Relaxed structures from a DFT study of a neutral S atom on Si's site in clean Si(001)-2×1, strained by −1.5% in its plane

They can include metastable forms and reference structures, such as a clean host or a free molecule. Learned potentials proposed many of the starting structures, and made any amorphous part.

A slab (H32SSi223), relaxed in r2SCAN+rVV10 with the first 64 atoms held:
256
Lattice="15.1441 0 0 0 15.1441 0 0 0 32.5" pbc="T T F"
H 1.122 1.893 6
H 2.664 1.893 6
H 4.908 1.893 6
H 6.45 1.893 6
H 8.694 1.893 6
H 10.236 1.893 6
H 12.48 1.893 6
H 14.022 1.893 6
H 1.122 5.679 6
H 2.664 5.679 6
H 4.908 5.679 6
H 6.45 5.679 6
H 8.694 5.679 6
H 10.236 5.679 6
H 12.48 5.679 6
H 14.022 5.679 6
H 1.122 9.465 6
H 2.664 9.465 6
H 4.908 9.465 6
H 6.45 9.465 6
H 8.694 9.465 6
H 10.236 9.465 6
H 12.48 9.465 6
H 14.022 9.465 6
H 1.122 13.251 6
H 2.664 13.251 6
H 4.908 13.251 6
H 6.45 13.251 6
H 8.694 13.251 6
H 10.236 13.251 6
H 12.48 13.251 6
H 14.022 13.251 6
Si 0 1.893 6.98
Si 3.786 1.893 6.98
Si 7.572 1.893 6.98
Si 11.358 1.893 6.98
Si 0 5.679 6.98
Si 3.786 5.679 6.98
Si 7.572 5.679 6.98
Si 11.358 5.679 6.98
Si 0 9.465 6.98
Si 3.786 9.465 6.98
Si 7.572 9.465 6.98
Si 11.358 9.465 6.98
Si 0 13.251 6.98
Si 3.786 13.251 6.98
Si 7.572 13.251 6.98
Si 11.358 13.251 6.98
Si 0 0 8.354
Si 3.786 0 8.354
Si 7.572 0 8.354
Si 11.358 0 8.354
Si 0 3.786 8.354
Si 3.786 3.786 8.354
Si 7.572 3.786 8.354
Si 11.358 3.786 8.354
Si 0 7.572 8.354
Si 3.786 7.572 8.354
Si 7.572 7.572 8.354
Si 11.358 7.572 8.354
Si 0 11.358 8.354
Si 3.786 11.358 8.354
Si 7.572 11.358 8.354
Si 11.358 11.358 8.354
Si 1.894 0.001 9.724
Si 5.678 -0.001 9.729
Si 9.465 -0.001 9.721
Si 13.251 0.001 9.73
Si 1.893 3.786 9.723
Si 5.679 3.785 9.728
Si 9.465 3.785 9.72
Si 13.25 3.786 9.73
Si 1.894 7.572 9.723
Si 5.679 7.573 9.728
Si 9.465 7.574 9.721
Si 13.251 7.573 9.73
Si 1.894 11.355 9.725
Si 5.678 11.359 9.728
Si 9.465 11.36 9.721
Si 13.251 11.359 9.729
Si 1.893 1.895 11.097
Si 5.675 1.892 11.104
Si 9.465 1.892 11.09
Si 13.249 1.896 11.109
Si 1.892 5.679 11.094
Si 5.677 5.679 11.103
Si 9.467 5.679 11.088
Si 13.252 5.679 11.107
Si 1.897 9.46 11.099
Si 5.678 9.466 11.104
Si 9.468 9.466 11.09
Si 13.253 9.465 11.107
Si 1.891 13.25 11.092
Si 5.677 13.251 11.106
Si 9.465 13.252 11.092
Si 13.251 13.252 11.106
Si 0.006 1.893 12.476
Si 3.779 1.894 12.48
Si 7.577 1.884 12.465
Si 11.345 1.894 12.476
Si 0.008 5.679 12.475
Si 3.78 5.679 12.474
Si 7.58 5.678 12.464
Si 11.348 5.679 12.473
Si 0.009 9.466 12.476
Si 3.786 9.46 12.483
Si 7.581 9.474 12.465
Si 11.35 9.469 12.474
Si 3.776 13.25 12.473
Si 0.007 13.252 12.474
Si 7.579 13.251 12.471
Si 11.349 13.253 12.473
Si 0.007 0 13.849
Si 11.341 0.001 13.85
Si 0.014 3.787 13.85
Si 7.586 3.782 13.83
Si 0.012 7.571 13.848
Si 7.585 7.576 13.829
Si 11.351 7.57 13.846
Si 0.015 11.359 13.848
Si 3.772 11.358 13.85
Si 7.588 11.36 13.847
Si 11.35 11.361 13.849
Si 3.763 15.142 13.849
Si 7.579 15.142 13.847
Si 3.772 3.794 13.855
Si 11.348 3.792 13.853
Si 3.775 7.56 13.862
Si 13.245 0 15.198
Si 5.698 3.763 15.194
Si 9.451 3.765 15.244
Si 13.252 3.786 15.201
Si 5.702 7.584 15.203
Si 9.453 7.604 15.234
Si 13.25 7.579 15.199
Si 5.682 11.363 15.192
Si 9.469 11.367 15.246
Si 13.255 11.362 15.198
Si 5.671 15.136 15.192
Si 9.457 15.14 15.246
Si 1.894 3.783 15.254
Si 1.89 7.575 15.254
Si 1.894 11.359 15.25
Si 1.884 15.142 15.251
Si 5.633 5.667 16.532
Si 1.884 1.89 16.637
Si 5.663 1.881 16.561
Si 9.47 1.884 16.639
Si 13.25 1.892 16.562
Si 1.898 5.679 16.629
Si 9.534 5.69 16.564
Si 13.238 5.683 16.554
Si 1.886 9.468 16.636
Si 5.667 9.474 16.562
Si 9.473 9.477 16.635
Si 13.253 9.471 16.562
Si 5.671 13.249 16.564
Si 1.886 13.251 16.637
Si 9.463 13.254 16.64
Si 13.249 13.253 16.563
Si 7.532 9.46 17.949
Si 3.812 1.885 17.976
Si 7.527 1.897 17.95
Si 11.398 1.888 17.976
Si 15.1 1.893 17.977
Si 3.824 5.677 18.001
S 7.526 5.677 17.956
Si 11.391 5.686 17.998
Si 15.101 5.679 17.978
Si 3.814 9.469 17.973
Si 11.4 9.473 17.976
Si 15.103 9.469 17.978
Si 7.528 13.249 17.97
Si 15.101 13.249 17.977
Si 3.815 13.251 17.973
Si 11.395 13.256 17.974
Si 15.101 -0.001 19.348
Si 11.401 3.781 19.347
Si 15.105 7.573 19.346
Si 3.814 11.359 19.347
Si 11.394 11.366 19.349
Si 7.529 0.007 19.351
Si 11.432 0 19.357
Si 7.487 3.734 19.405
Si 3.804 3.776 19.35
Si 15.06 3.787 19.351
Si 3.847 7.58 19.351
Si 7.546 7.626 19.402
Si 11.444 7.586 19.356
Si 7.489 11.35 19.355
Si 15.063 11.359 19.356
Si 3.852 15.14 19.354
Si 9.479 0.012 20.608
Si 1.858 3.781 20.619
Si 9.459 3.827 20.612
Si 1.903 7.567 20.617
Si 9.504 7.563 20.619
Si 1.867 11.353 20.615
Si 9.441 11.377 20.604
Si 1.903 15.14 20.613
Si 5.698 -0.001 20.831
Si 13.276 -0.001 20.838
Si 5.616 3.802 20.844
Si 13.223 3.791 20.841
Si 5.683 7.549 20.835
Si 13.285 7.573 20.844
Si 5.642 11.358 20.828
Si 13.22 11.358 20.839
Si 9.435 1.91 21.94
Si 9.444 9.489 21.946
Si 1.875 1.885 21.963
Si 1.887 5.675 21.962
Si 9.46 5.693 21.992
Si 1.886 9.461 21.962
Si 1.889 13.247 21.958
Si 9.454 13.267 21.963
Si 5.671 1.891 22.24
Si 13.247 1.895 22.246
Si 5.674 9.462 22.232
Si 5.674 13.25 22.244
Si 13.25 13.25 22.249
Si 5.668 5.677 22.27
Si 13.249 5.681 22.256
Si 13.245 9.464 22.252
Si 3.671 1.779 23.499
Si 11.238 1.794 23.48
Si 0.093 2.007 23.513
Si 7.665 2.003 23.493
Si 0.103 5.571 23.509
Si 7.664 5.561 23.524
Si 3.667 5.788 23.515
Si 11.257 5.793 23.523
Si 3.679 9.34 23.499
Si 11.239 9.349 23.495
Si 0.099 9.575 23.51
Si 7.665 9.565 23.491
Si 0.106 13.144 23.497
Si 7.664 13.13 23.504
Si 3.677 13.363 23.496
Si 11.247 13.354 23.492
Si 10.364 3.789 24.249
Si 2.819 11.353 24.245
Si 8.532 15.137 24.238
Si 0.968 0.004 24.263
Si 2.792 3.78 24.253
Si 0.989 7.574 24.251
Si 8.545 7.567 24.251
Si 10.37 11.351 24.252
Si 10.744 0.008 24.954
Si 0.584 3.789 25.002
Si 8.153 3.772 25.001
Si 3.201 7.571 25.009
Si 10.753 7.583 24.999
Si 8.152 11.343 24.987
Si 0.609 11.361 24.985
Si 3.189 15.14 24.994

A slab (H32SSi223, net moment 2 μB), relaxed in r2SCAN+rVV10 with the first 64 atoms held:
256
Lattice="15.1441 0 0 0 15.1441 0 0 0 32.5" pbc="T T F"
H 1.122 1.893 6
H 2.664 1.893 6
H 4.908 1.893 6
H 6.45 1.893 6
H 8.694 1.893 6
H 10.236 1.893 6
H 12.48 1.893 6
H 14.022 1.893 6
H 1.122 5.679 6
H 2.664 5.679 6
H 4.908 5.679 6
H 6.45 5.679 6
H 8.694 5.679 6
H 10.236 5.679 6
H 12.48 5.679 6
H 14.022 5.679 6
H 1.122 9.465 6
H 2.664 9.465 6
H 4.908 9.465 6
H 6.45 9.465 6
H 8.694 9.465 6
H 10.236 9.465 6
H 12.48 9.465 6
H 14.022 9.465 6
H 1.122 13.251 6
H 2.664 13.251 6
H 4.908 13.251 6
H 6.45 13.251 6
H 8.694 13.251 6
H 10.236 13.251 6
H 12.48 13.251 6
H 14.022 13.251 6
Si 0 1.893 6.98
Si 3.786 1.893 6.98
Si 7.572 1.893 6.98
Si 11.358 1.893 6.98
Si 0 5.679 6.98
Si 3.786 5.679 6.98
Si 7.572 5.679 6.98
Si 11.358 5.679 6.98
Si 0 9.465 6.98
Si 3.786 9.465 6.98
Si 7.572 9.465 6.98
Si 11.358 9.465 6.98
Si 0 13.251 6.98
Si 3.786 13.251 6.98
Si 7.572 13.251 6.98
Si 11.358 13.251 6.98
Si 0 0 8.354
Si 3.786 0 8.354
Si 7.572 0 8.354
Si 11.358 0 8.354
Si 0 3.786 8.354
Si 3.786 3.786 8.354
Si 7.572 3.786 8.354
Si 11.358 3.786 8.354
Si 0 7.572 8.354
Si 3.786 7.572 8.354
Si 7.572 7.572 8.354
Si 11.358 7.572 8.354
Si 0 11.358 8.354
Si 3.786 11.358 8.354
Si 7.572 11.358 8.354
Si 11.358 11.358 8.354
Si 1.895 0.003 9.727
Si 5.678 -0.001 9.73
Si 9.464 -0.001 9.722
Si 1.893 3.786 9.725
Si 5.678 3.785 9.729
Si 9.464 3.785 9.721
Si 13.251 3.785 9.728
Si 1.894 7.571 9.725
Si 5.679 7.573 9.729
Si 9.465 7.573 9.721
Si 13.251 7.573 9.728
Si 1.895 11.354 9.727
Si 5.677 11.359 9.73
Si 9.463 11.359 9.722
Si 13.253 11.364 9.725
Si 13.253 15.14 9.726
Si 1.898 1.898 11.103
Si 5.676 1.893 11.106
Si 9.465 1.892 11.091
Si 13.258 1.888 11.097
Si 1.892 5.679 11.097
Si 5.676 5.679 11.105
Si 9.466 5.679 11.089
Si 13.251 5.679 11.104
Si 1.9 9.459 11.103
Si 5.677 9.465 11.106
Si 9.465 9.466 11.091
Si 13.26 9.472 11.095
Si 1.887 13.251 11.093
Si 5.673 13.251 11.107
Si 9.46 13.251 11.094
Si 13.245 13.252 11.109
Si 0.007 1.892 12.474
Si 3.786 1.901 12.49
Si 7.576 1.889 12.471
Si 11.358 1.883 12.458
Si 0.005 5.678 12.475
Si 3.78 5.678 12.479
Si 7.578 5.679 12.468
Si 11.349 5.679 12.469
Si 0.008 9.466 12.474
Si 3.788 9.455 12.491
Si 7.576 9.469 12.47
Si 11.361 9.479 12.454
Si 0.002 13.251 12.475
Si 3.771 13.251 12.474
Si 7.573 13.251 12.473
Si 11.342 13.252 12.477
Si -0.001 0 13.849
Si 7.572 0 13.849
Si 11.332 0.003 13.849
Si 0.013 3.785 13.848
Si 7.589 3.786 13.84
Si 11.362 3.775 13.827
Si 0.008 7.572 13.848
Si 7.584 7.572 13.839
Si 11.361 7.587 13.82
Si 0.006 11.358 13.849
Si 7.579 11.358 13.848
Si 11.34 11.358 13.848
Si 3.757 -0.001 13.852
Si 3.784 3.802 13.873
Si 3.78 7.553 13.873
Si 3.764 11.358 13.851
Si 13.235 0 15.197
Si 5.71 3.78 15.224
Si 9.48 3.758 15.214
Si 13.25 3.783 15.197
Si 5.704 7.57 15.226
Si 9.477 7.609 15.205
Si 13.244 7.575 15.196
Si 5.672 11.362 15.194
Si 9.457 11.361 15.25
Si 13.243 11.359 15.198
Si 5.663 15.138 15.196
Si 1.875 -0.001 15.251
Si 9.447 0.001 15.25
Si 1.891 3.783 15.255
Si 1.884 7.573 15.254
Si 1.883 11.358 15.251
Si 9.647 5.689 16.462
Si 1.871 1.89 16.638
Si 5.651 1.881 16.569
Si 9.454 1.897 16.636
Si 13.236 1.892 16.561
Si 1.88 5.678 16.632
Si 5.618 5.673 16.601
Si 13.248 5.679 16.554
Si 1.871 9.466 16.637
Si 5.65 9.472 16.565
Si 9.456 9.463 16.632
Si 13.236 9.466 16.561
Si 5.659 13.249 16.565
Si 1.873 13.251 16.637
Si 9.449 13.253 16.636
Si 13.235 13.252 16.561
Si 3.795 1.887 17.98
Si 7.512 1.915 17.959
Si 11.38 1.889 17.974
Si 15.084 1.893 17.978
Si 3.781 5.677 18.016
Si 11.402 5.681 17.979
Si 15.096 5.678 17.977
Si 7.512 9.437 17.952
Si 3.796 9.467 17.977
Si 11.38 9.466 17.973
Si 15.085 9.467 17.977
Si 7.514 13.247 17.97
Si 3.801 13.25 17.974
Si 11.379 13.254 17.972
Si 15.086 13.251 17.975
S 7.401 5.667 18.081
Si 15.084 -0.001 19.348
Si 11.368 3.786 19.34
Si 11.41 7.574 19.348
Si 15.075 7.571 19.347
Si 3.793 11.358 19.349
Si 11.373 11.36 19.344
Si 7.513 0.01 19.352
Si 11.413 -0.001 19.353
Si 3.77 3.772 19.363
Si 7.423 3.759 19.421
Si 15.033 3.786 19.351
Si 3.815 7.583 19.364
Si 7.47 7.586 19.403
Si 7.47 11.337 19.352
Si 15.042 11.36 19.351
Si 3.837 15.139 19.354
Si 1.822 3.78 20.629
Si 9.419 3.82 20.603
Si 9.458 7.532 20.599
Si 1.869 7.573 20.625
Si 1.843 11.356 20.613
Si 9.419 11.358 20.602
Si 1.888 15.142 20.613
Si 9.463 15.142 20.61
Si 13.255 0 20.835
Si 13.19 3.79 20.837
Si 13.248 7.57 20.838
Si 5.621 11.352 20.831
Si 13.197 11.359 20.832
Si 5.68 15.142 20.833
Si 5.572 3.79 20.872
Si 5.637 7.558 20.863
Si 9.405 1.901 21.937
Si 9.406 9.455 21.927
Si 1.856 1.883 21.972
Si 1.857 5.678 21.971
Si 9.426 5.676 21.994
Si 1.854 9.468 21.968
Si 1.865 13.249 21.96
Si 9.433 13.246 21.961
Si 13.219 1.895 22.245
Si 13.215 9.467 22.243
Si 5.65 13.246 22.243
Si 13.223 13.251 22.247
Si 5.64 1.879 22.258
Si 5.633 5.678 22.285
Si 13.216 5.678 22.254
Si 5.64 9.469 22.255
Si 3.645 1.772 23.518
Si 11.206 1.804 23.477
Si 0.064 2.001 23.519
Si 7.638 2.003 23.5
Si 0.067 5.569 23.516
Si 7.633 5.56 23.531
Si 3.633 5.791 23.529
Si 11.226 5.795 23.525
Si 3.643 9.348 23.514
Si 11.201 9.351 23.47
Si 0.062 9.579 23.513
Si 7.643 9.56 23.494
Si 0.076 13.141 23.503
Si 7.642 13.131 23.502
Si 3.655 13.362 23.503
Si 11.227 13.362 23.503
Si 10.333 11.36 24.23
Si 8.507 15.139 24.242
Si 0.96 -0.001 24.253
Si 2.77 3.778 24.268
Si 10.324 3.796 24.251
Si 0.946 7.575 24.26
Si 8.518 7.564 24.262
Si 2.774 11.359 24.252
Si 10.72 0.019 24.958
Si 0.557 3.784 25.004
Si 8.115 3.771 25.013
Si 3.157 7.576 25.019
Si 10.733 7.59 24.995
Si 8.128 11.344 24.982
Si 0.562 11.362 25
Si 3.173 15.134 25.013

A slab (H32SSi223), relaxed in r2SCAN+rVV10 with the first 64 atoms held:
256
Lattice="15.1441 0 0 0 15.1441 0 0 0 32.5" pbc="T T F"
H 1.122 1.893 6
H 2.664 1.893 6
H 4.908 1.893 6
H 6.45 1.893 6
H 8.694 1.893 6
H 10.236 1.893 6
H 12.48 1.893 6
H 14.022 1.893 6
H 1.122 5.679 6
H 2.664 5.679 6
H 4.908 5.679 6
H 6.45 5.679 6
H 8.694 5.679 6
H 10.236 5.679 6
H 12.48 5.679 6
H 14.022 5.679 6
H 1.122 9.465 6
H 2.664 9.465 6
H 4.908 9.465 6
H 6.45 9.465 6
H 8.694 9.465 6
H 10.236 9.465 6
H 12.48 9.465 6
H 14.022 9.465 6
H 1.122 13.251 6
H 2.664 13.251 6
H 4.908 13.251 6
H 6.45 13.251 6
H 8.694 13.251 6
H 10.236 13.251 6
H 12.48 13.251 6
H 14.022 13.251 6
Si 0 1.893 6.98
Si 3.786 1.893 6.98
Si 7.572 1.893 6.98
Si 11.358 1.893 6.98
Si 0 5.679 6.98
Si 3.786 5.679 6.98
Si 7.572 5.679 6.98
Si 11.358 5.679 6.98
Si 0 9.465 6.98
Si 3.786 9.465 6.98
Si 7.572 9.465 6.98
Si 11.358 9.465 6.98
Si 0 13.251 6.98
Si 3.786 13.251 6.98
Si 7.572 13.251 6.98
Si 11.358 13.251 6.98
Si 0 0 8.354
Si 3.786 0 8.354
Si 7.572 0 8.354
Si 11.358 0 8.354
Si 0 3.786 8.354
Si 3.786 3.786 8.354
Si 7.572 3.786 8.354
Si 11.358 3.786 8.354
Si 0 7.572 8.354
Si 3.786 7.572 8.354
Si 7.572 7.572 8.354
Si 11.358 7.572 8.354
Si 0 11.358 8.354
Si 3.786 11.358 8.354
Si 7.572 11.358 8.354
Si 11.358 11.358 8.354
Si 1.894 0 9.722
Si 5.681 0.001 9.731
Si 9.465 0 9.723
Si 13.252 0 9.73
Si 1.894 3.783 9.721
Si 5.683 3.782 9.731
Si 9.461 3.786 9.729
Si 13.252 3.784 9.73
Si 1.893 7.572 9.723
Si 5.677 7.573 9.721
Si 9.466 7.571 9.717
Si 13.251 7.571 9.731
Si 1.893 11.362 9.721
Si 5.682 11.366 9.728
Si 9.46 11.356 9.73
Si 13.251 11.359 9.731
Si 1.896 1.891 11.093
Si 5.683 1.894 11.112
Si 9.473 1.893 11.097
Si 13.257 1.892 11.108
Si 1.886 5.677 11.089
Si 5.655 5.688 11.099
Si 9.479 5.694 11.098
Si 13.255 5.678 11.106
Si 9.477 9.449 11.1
Si 1.885 9.467 11.089
Si 5.652 9.46 11.095
Si 13.253 9.464 11.106
Si 9.472 13.25 11.098
Si 1.896 13.252 11.094
Si 5.682 13.251 11.112
Si 13.256 13.252 11.108
Si 7.564 5.626 12.424
Si 7.557 9.52 12.42
Si 0.013 1.891 12.475
Si 3.781 1.89 12.475
Si 7.588 1.905 12.473
Si 11.358 1.89 12.477
Si 0.009 5.677 12.477
Si 3.767 5.669 12.473
Si 11.359 5.674 12.48
Si 0.008 9.466 12.477
Si 3.767 9.476 12.471
Si 11.358 9.469 12.481
Si 7.587 13.24 12.474
Si 0.013 13.252 12.476
Si 3.781 13.254 12.476
Si 11.358 13.253 12.477
Si 0.017 3.783 13.849
Si 0.03 7.571 13.847
Si 3.791 7.573 13.823
S 7.579 7.573 13.818
Si 11.358 7.571 13.842
Si 0.017 11.36 13.849
Si 0.024 0 13.851
Si 3.783 0 13.853
Si 7.599 0 13.855
Si 11.359 0 13.854
Si 3.772 3.78 13.851
Si 7.59 3.795 13.876
Si 11.353 3.781 13.854
Si 7.589 11.348 13.875
Si 3.772 11.364 13.851
Si 11.353 11.362 13.854
Si 5.692 0 15.198
Si 13.266 -0.001 15.202
Si 5.676 3.774 15.201
Si 13.259 3.783 15.202
Si 5.652 7.575 15.226
Si 13.264 7.572 15.206
Si 5.676 11.369 15.202
Si 13.259 11.36 15.202
Si 1.905 0 15.253
Si 1.894 3.782 15.253
Si 9.478 3.778 15.261
Si 1.92 7.571 15.255
Si 1.894 11.36 15.253
Si 9.477 11.363 15.259
Si 9.481 15.142 15.255
Si 9.594 7.565 15.367
Si 1.904 1.891 16.64
Si 5.692 1.886 16.571
Si 9.478 1.886 16.647
Si 13.263 1.891 16.566
Si 1.911 5.677 16.634
Si 5.721 5.665 16.557
Si 13.267 5.677 16.563
Si 1.91 9.466 16.635
Si 5.719 9.48 16.56
Si 13.265 9.467 16.563
Si 1.904 13.252 16.639
Si 5.692 13.258 16.571
Si 9.477 13.254 16.645
Si 13.263 13.252 16.567
Si 9.48 5.649 16.665
Si 9.477 9.488 16.661
Si 3.835 1.893 17.977
Si 7.547 1.89 17.981
Si 11.412 1.892 17.98
Si 15.118 1.891 17.978
Si 3.848 5.688 17.962
Si 7.553 5.674 17.994
Si 11.423 5.675 17.986
Si 15.124 5.68 17.975
Si 3.845 9.457 17.965
Si 7.551 9.468 17.994
Si 11.42 9.467 17.983
Si 15.122 9.463 17.974
Si 11.411 13.25 17.979
Si 3.835 13.252 17.976
Si 7.547 13.252 17.98
Si 15.119 13.251 17.977
Si 3.891 3.79 19.345
Si 15.127 3.786 19.348
Si 3.844 7.572 19.346
Si 3.889 11.355 19.345
Si 15.126 11.356 19.347
Si 3.836 0 19.352
Si 7.508 -0.001 19.359
Si 11.408 -0.001 19.353
Si 15.079 -0.001 19.354
Si 7.556 3.778 19.36
Si 11.459 3.78 19.362
Si 7.511 7.571 19.362
Si 11.408 7.572 19.352
Si 15.082 7.572 19.351
Si 7.554 11.364 19.359
Si 11.456 11.362 19.361
Si 1.884 0 20.611
Si 9.458 0 20.615
Si 1.938 3.79 20.603
Si 9.51 3.784 20.617
Si 1.89 7.571 20.605
Si 9.46 7.572 20.619
Si 1.936 11.352 20.604
Si 9.508 11.359 20.618
Si 5.664 0 20.839
Si 5.725 3.785 20.84
Si 13.304 3.784 20.842
Si 5.666 7.571 20.84
Si 13.239 7.572 20.836
Si 5.724 11.358 20.839
Si 13.302 11.357 20.84
Si 13.238 15.142 20.838
Si 1.916 1.895 21.957
Si 9.486 1.891 21.966
Si 1.913 5.679 21.954
Si 9.484 5.677 21.963
Si 1.915 9.462 21.957
Si 9.483 9.467 21.966
Si 1.914 13.246 21.954
Si 9.483 13.253 21.964
Si 13.269 5.679 22.249
Si 5.698 1.893 22.252
Si 13.273 1.89 22.252
Si 5.698 5.677 22.252
Si 5.698 9.466 22.251
Si 13.27 9.464 22.25
Si 5.697 13.251 22.25
Si 13.271 13.25 22.251
Si 0.126 1.776 23.506
Si 7.695 1.778 23.51
Si 3.701 2.009 23.508
Si 11.277 2.003 23.51
Si 3.699 5.57 23.504
Si 11.274 5.568 23.509
Si 0.124 5.791 23.501
Si 7.695 5.787 23.51
Si 0.125 9.349 23.504
Si 7.692 9.353 23.511
Si 3.702 9.579 23.507
Si 11.275 9.577 23.51
Si 3.7 13.141 23.503
Si 11.274 13.14 23.508
Si 0.126 13.361 23.503
Si 7.694 13.364 23.508
Si 1.002 3.784 24.248
Si 2.817 7.575 24.25
Si 1.011 11.355 24.241
Si 2.825 0.002 24.253
Si 10.391 0.001 24.253
Si 8.581 3.783 24.251
Si 10.392 7.573 24.253
Si 8.574 11.357 24.252
Si 3.212 3.791 24.997
Si 10.792 3.786 25.001
Si 0.606 7.569 25
Si 8.18 7.569 25
Si 3.218 11.361 24.998
Si 10.786 11.36 25
Si 0.615 15.14 24.996
Si 8.178 15.142 25.007
